Computed values

P6/mmm TaB2(0001) on P-3m1 PtS2(0001) by r²SCAN+rVV10 with HSE06 band edges (remark: this method failed a lab check: a barrier's change between two metals on one substrate) => n-type Schottky barrier 0.70 eV, p-type Schottky barrier 0.50 eV